First-principles data

Q: What does r2SCAN give for V2OF4 (C2/c)?
A: The magnetization M is 0.57 μ_B/atom.

Task: estimate the HSE06 result for CoFe (Pm-3m).
Answer: magnetization M 2.48 μ_B/atom
As measured, it has a saturation moment per atom of 2.35 μB (CsCl type (B2), atomically ordered).

Task: estimate the HISS result for the (1 1 0) face of RhCoZnSn intermetallic (F-43m, cubic) (6.4 Å slab) (remark: doubtful).
Answer: magnetization M 0.46 μ_B/atom

Task: estimate the r2SCAN+rVV10 result for the (11-20) face of CoNiAl6 intermetallic (R3m, rhombohedral) (4.1 Å slab).
Answer: magnetization M 0.35 μ_B/atom

Q: What does r2SCAN give for the (1 0 0) face of MnFeAl intermetallic (P4/nmm, tetragonal) (4.2 Å slab)?
A: The magnetization M is 2.22 μ_B/atom.

Q: What does r2SCAN give for HfZrCrMn3 intermetallic (R3m, rhombohedral) (remark: doubtful)?
A: The magnetization M is 0.52 μ_B/atom.

Q: What does r2SCAN give for the (1 1 1) face of titanium cobalt boride (Ti2Co6B) (Fm-3m, cubic) (12.5 Å slab) (remark: doubtful)?
A: The magnetization M is 0.40 μ_B/atom.

Task: estimate the r2SCAN result for the (11-20) face of RuCo2Ni2Al5 intermetallic (Cm, monoclinic) (4.1 Å slab).
Answer: magnetization M 0.30 μ_B/atom